## MgCd₂Sb₂ (P4₂/nmc)
HSE results
theoretical band gap: 0.76 eV

## Mg₄VO₅ (C2/m)
r2SCAN+U results
bulk modulus: 170 GPa